Hf3ZrO (space group C2/m) by r2SCAN -> logarithmic mean energy of the phonons that couple in r2SCAN 14.8 meV, product of λ and the phonons' mean square energy in r2SCAN 124 meV²
rhombohedral AuSb3 (space group R-3m) by r2SCAN -> logarithmic mean energy of the phonons that couple in r2SCAN 8.0 meV, London penetration depth without defects in r2SCAN 32 nm, coherence length without defects in r2SCAN 134 nm, spread of the superconducting gap over the Fermi surface in r2SCAN 32 %, product of λ and the phonons' mean square energy in r2SCAN 92 meV²